Within PBEsol ΔSCF on r2SCAN+rVV10 geometries, an O atom (bonded to O, and to 2 Hf of the surface) of intact adsorbed O3 on clean (001)-oriented monoclinic HfO2 surface (coverage = 0.95/nm2) (remark: its lab check passed, but had no case like this; the surface is metastable, as it has a lower form; at best metastable, as a reacted form is lower; a bond of the surface opens; less sure, as electrons probably drifted into a level that the hole pulls down) is found to have a binding energy Eb of the oxygen 1s level with respect to the vacuum level of the surface without adsorbates (calibrated to one measured line) of 537.48 eV and an O 1s core-level shift with respect to the substrate line of 1.30 eV.
An O atom (in CH4GaO; bonded to H and Ga; accepting an H bond from O, donating an H bond to O) of the adsorbed product of the step O-GaMe2* + H2O → O-GaMe(OH)* + CH4 (earlier: GaMe3 binds at O-H and loses Me as CH4) on rutile SnO2(110) bearing terminal and bridging OH at 4.7 and 4.7 nm⁻² respectively (coverage = 0.78/nm2) was studied in HSE06 ΔSCF on r2SCAN+rVV10 geometries (remark: its lab check passed, but had no case like this; the product may have lower forms), where its binding energy Eb of the oxygen 1s level with respect to the vacuum level of the surface without adsorbates (calibrated to one measured line) equals 536.62 eV and its O 1s core-level shift with respect to the substrate line equals 0.58 eV.
An O atom (in ClCrO2; bonded to Cr; accepting an H bond from O; one of 2 alike) of the adsorbed product of the step O-H* + CrO2Cl2 → O-CrO2Cl* + HCl on silanol-terminated SiO2 (α-cristobalite, (101) face) with 4.9 single ≡Si–OH sites per nm² (coverage = 0.61/nm2) was studied in r2SCAN ΔSCF on r2SCAN+rVV10 geometries (remark: its lab check passed, but had no case like this; the product may have lower forms; less sure, as electrons probably drifted into a level that the hole pulls down), where its binding energy Eb of the oxygen 1s level with respect to the vacuum level of the surface without adsorbates (calibrated to one measured line) equals 537.80 eV, its O 1s core-level shift with respect to the substrate line equals -0.18 eV and its O 1s XPS shift due to final-state effects, measured from the substrate's own peak equals -1.78 eV.
Within HSE06 ΔSCF on r2SCAN+rVV10 geometries, a surface O atom (bonded to H and 2 Zn; accepting an H bond from O; 0.1 Å above the adsorbate-free surface's top heavy atom; one of 2 alike) beside intact adsorbed Hf(NMe2)4 on hydroxylated wurtzite ZnO(0001), with 5.6 bridging OH per nm² (coverage 0.92 per nm²) (remark: its lab check passed, but had no case like this; the slab has an unscreened polarization field; the slab's own field lowers the top's lines by roughly 0.2 eV against the substrate's; a bond of the surface opens) is found to have a binding energy Eb of the oxygen 1s level with respect to the vacuum level of the surface without adsorbates (calibrated to one measured line) of 534.04 eV and an O 1s core-level shift with respect to the substrate line of 0.92 eV.